Compound	Symmetry	System	Functional	m_e* [m0]
AlBN2	Cm	+1% biaxial strain in the (001) plane, other dimensions held	PBE	0.76
La1 O4 Sc1 Zn1	I4mm	-	mBJ	1.14
matlockite-type bismuthyl iodide	-	-	WC	0.26
ordered PbS0.25Se0.5Te0.25	P3m1	-	PBE	0.57